Simulation summary

| Crystal | Space group | Case | Method | Remark | E_surf [J/m^2] |
|---|---|---|---|---|---|
| Y2NiIn2Sn4 | Cmmm | (010) surface plane, ISPIN = 1 | DFT-r2SCAN | - | 0.77 |
| Ca3Bi2O | Cmcm | (130) surface | r²SCAN+rVV10 | - | 0.70 |
| Sr3(BO3)As | P63/mmc | (11-24) surface | r²SCAN+rVV10 | - | 1.05 |
| A15 V3Sb | Pm-3n | (111) surface plane | DFT-r2SCAN | - | 2.31 |
| K3I2Br | P-3m1 | (10-11) surface plane | DFT-r2SCAN | - | 0.19 |
| Cs2AgYBr6 | Fm-3m | (110) surface plane | DFT-r2SCAN | - | 0.19 |
| Pd5Al6 | Immm | (001) surface plane | DFT-r2SCAN | - | 1.34 |
| Na2HfTe3 | C2/m | (10-1) surface | DFT-r2SCAN | - | 0.25 |
| CaLaMgTaO6 | P2_1 | (10-1) surface plane | DFT-r2SCAN | - | 1.38 |
| SrGa2O4 | P6_3 | (10-10) surface plane | DFT-r2SCAN | - | 1.29 |
| LiSrAs | Pnma | (013) surface plane | DFT-r2SCAN | - | 0.76 |
| Hf2Pd3Zn | P4mm | (111) surface plane | DFT-r2SCAN | - | 1.76 |
| NaNi2IO6 | R3 | (0001) surface plane | r²SCAN+U | may be polar | 0.93 |
| PtZnGe | F-43m | (331) surface plane | DFT-r2SCAN | - | 1.03 |
| Cr4GaAlC2 | P-6m2 | (0001) surface | DFT-r2SCAN | - | 2.31 |
| Nb3Mo3AlSn | R3 | (02-21) surface plane | DFT-r2SCAN | - | 2.49 |
| K3SrNb4O12 | Im-3m | (211) surface | DFT-r2SCAN | - | 1.08 |
| Y2Ti2O7 | P21/c | (12-1) surface | DFT-r2SCAN | may be polar | 1.18 |
| TaMo | Cmmm | (110) surface | DFT-r2SCAN | - | 3.17 |
| DyFe5B2 | Immm | (001) surface plane | DFT-r2SCAN | - | 2.35 |
| ordered CdTe0.75S0.25 | Pmm2 | (010) surface plane | r²SCAN+rVV10 | - | 0.39 |
| cristobalite-type BAsO4 | - | (100) surface plane | DFT-r2SCAN | - | 0.66 |
| YIr3P | I4mm | (112) surface plane | DFT-r2SCAN | - | 1.68 |
| NbCl4 | C2/m | (100) surface plane | r²SCAN+rVV10 | - | 0.13 |
| Ho3ScO6 | R-3 | (21-34) surface plane | DFT-r2SCAN | - | 1.42 |
| V2SnC MAX phase | P6_3/mmc | (10-11) surface plane | DFT-r2SCAN | - | 1.70 |
| Sn3Te4 | Pm-3m | (211) surface plane | DFT-r2SCAN | perhaps lowered by a distortion | 0.08 |
| Ba4Bi3 | I-43d | (110) surface plane | r²SCAN+rVV10 | - | 0.56 |
| Mn3Au11 | C2/m | (110) surface plane | DFT-r2SCAN | - | 1.22 |
| MgHf4N5 | C2/m | (31-2) surface plane | DFT-r2SCAN | - | 1.61 |
| beta-TeO3 | - | (01-15) surface plane | DFT-r2SCAN | - | 1.56 |
| LaAu2Al3 | P6/mmm | (10-10) surface | DFT-r2SCAN | - | 1.14 |